First-principles data

We ran DFT-PBEsol on VTiSiN (space group R3m, #160) (pressurized to 1.5 GPa) and found that its calculated electronic band gap is 0.00 eV.